Computed values

- Rb4La3YS8 [No. 166]: r2SCAN+rVV10 conduction-band effective mass 0.73 m_0
- RbKPb2Cl6 [No. 38]: r2SCAN+rVV10 conduction-band effective mass 0.46 m_0